CuAlBr4 (space group I-4) by PBEsol → me* 0.33 m₀
InGa2B2As5 (space group R3m), at 1.5 GPa by r2SCAN (remark: without LO-TO splitting) → highest-frequency Γ mode without LO–TO splitting 632 1/cm
chalcopyrite CdGeAs2 (space group I-42d) by PBEsol → lattice parameter a 5.942 angstrom, c-axis length 11.31 angstrom, D_calc 5.569 g/cm3, mean distance to the closest neighbouring atom 2.491 angstrom, average distance between Cd and its 4 nearest neighbours 2.623 angstrom; vs expt.: a = 5.942 Å (chalcopyrite, X-ray diffraction), density = 5.6 g/cm³ (chalcopyrite, 298 K, crystalline)
Sn2STe (space group R-3m), at the lattice parameters of Pb2STe by HSE06 → calculated band gap 0.18 eV
HfS2 (space group Pbcn) by PET-OMAD-S (machine-learned potential) → formation enthalpy -1.50 eV atom⁻¹
W4Cu (space group I4/mmm) by MACE-MPA-0 (machine-learned potential) (remark: without LO-TO splitting) → highest-frequency Γ mode without LO–TO splitting 179 1/cm
MgPb2ZnSe4 (space group P-42m) by PET-OMat-S (machine-learned potential) → V/N 32.3 Å^3/atom
HgAl2SeTe3 (space group P1) by vdW-DF-cx → V/N 30.6 Å^3/atom
Ga2Al2S2TeSe3 (space group P1) by r2SCAN → me* 0.29 m₀
Sr2CdI6 (space group C2/m) by r²SCAN+rVV10 → D_calc 4.568 g/cm3, mean distance to the closest neighbouring atom 3.129 angstrom, cell parameter along the b axis 4.546 angstrom, c-axis length 10.63 angstrom, conventional unit cell angle β 102.2 °, mean Cd-site bond distance (CN = 6) 3.049 angstrom
SnO (space group P213) by HSE06 → lattice parameter a 5.263 angstrom, D_calc 6.137 g/cm3, mean distance to the closest neighbouring atom 2.140 angstrom, average distance between Sn and its 3 nearest neighbours 2.140 angstrom; vs expt.: SnO (tP4, P4/nmm): density = 6.45 g/cm³
Be2GeSiP4 (space group I-4) by LDA (remark: doubtful: it includes the strain energy of another functional's geometry) → formation enthalpy -0.33 eV atom⁻¹